Calculated properties

Crystal & Case & Method & Remark & Result \\
\hline
a C dangling bond (backed by three Si) with added Br near the interface of SiO2 on the polar faces of 4H-SiC & 0.9 Å into the 4H-SiC from interface 2, the C face, (000-1), of 4H-SiC against SiO2 & HSE & one site in one model; its depth differs with its charge; this method missed its lab check & isotropic HFCC (17O) of the atom with the largest spin population, charge state +1 -39.5 MHz \\
interstitial O near the monoclinic HfO2(001)/amorphous SiO2 interface & 2.1 Å into the monoclinic HfO2 from interface 1, bonded to 1 O at charge +2, bonded to 1 Hf + 2 Si at charge -2 & HSE & one site in one model; this method missed its lab check & isotropic HFCC (17O) of the atom with the largest spin population, charge state -1 -67.3 MHz \\
regular O atom (as a self-trapping site) near the interface of amorphous Al2O3 on amorphous InGaZn4O7 & 5.6 Å into the amorphous InGaZn4O7 from interface 1, at a site bonded to 1 In + 2 Zn & HSE & one site in one model; this method missed its lab check & isotropic HFCC (17O) of the atom with the largest spin population, charge state +1 -21.9 MHz \\